Computed values

We ran LDA on Sn4Te4SeS (space group P2/m) and found that its electronic DOS in a window of about ±0.4 eV centered on the Fermi energy is 0.467 states/eV per atom, its shear modulus (VRH average) is 14.60 GPa, its Young's modulus (Voigt–Reuss–Hill average) is 39.36 GPa, its max. Γ phonon freq. (computed cell) is 175.9 cm⁻¹ and its Hill-averaged Poisson ratio is 0.348. We ran r²SCAN+SOC on ordered La3Zn1.5Cd0.5 (space group Amm2, no. 38) and found that its electronic DOS in a window of about ±0.4 eV centered on the Fermi energy is 1.029 states/eV per atom and its energy of mixing ΔE_mix (reference states: La3Zn2 and La3Cd2, both in space group I4/mmm) is 8.562 meV atom⁻¹. When Fe3Sn2Pb (space group Amm2) is calculated with PBEsol, the electronic DOS in a window of about ±0.4 eV centered on the Fermi energy is 0.872 states/eV per atom, the spin polarization P close to the Fermi level is -27.81 %, the max. Γ phonon freq. (computed cell) is 252.9 cm⁻¹, the largest local magnetic moment (spin contribution) is 2.038 Bohr magnetons and the energy of mixing ΔE_mix (reference states: FeSn and FePb, both in space group P6/mmm) is 20.18 meV atom⁻¹. We ran TM on Ba2CoAgN (space group P4/mmm, no. 123) and found that its electronic DOS in a window of about ±0.4 eV centered on the Fermi energy is 0.487 states/eV per atom. We ran BEEF-vdW on CuInGa4O8 (space group F-43m, no. 216) and found that its electronic DOS in a window of about ±0.4 eV centered on the Fermi energy is 0.499 states/eV per atom and its largest local magnetic moment (spin contribution) is 0.067 Bohr magnetons. When MgCu4P2 (space group P4_2/mnm, no. 136) (-2.4% biaxial strain in the (001) plane) is calculated with HSE03, the electronic DOS in a window of about ±0.4 eV centered on the Fermi energy is 0.091 states/eV per atom, the E(ε) − E(0) is 8.622 meV atom⁻¹ and the average in-plane stress (σ_xx + σ_yy)/2 (tensile > 0) is -4.372 GPa. We ran r2SCAN on Fe6CoNi2Pd3 (space group C2/m) and found that its electronic DOS in a window of about ±0.4 eV centered on the Fermi energy is 0.681 states/eV per atom, its spin polarization P close to the Fermi level is -64.01 %, its shear modulus (VRH average) is 65.90 GPa, its Young's modulus (Voigt–Reuss–Hill average) is 176.1 GPa, its max. Γ phonon freq. (computed cell) is 301.6 cm⁻¹ and its largest local magnetic moment (spin contribution) is 3.143 Bohr magnetons. We ran r2SCAN on Ce4Mn4SiGe3 (space group I4mm, no. 107) (at 15 GPa) (remark: doubtful: two programs disagree under PBEsol) and found that its electronic DOS in a window of about ±0.4 eV centered on the Fermi energy is 1.425 states/eV per atom.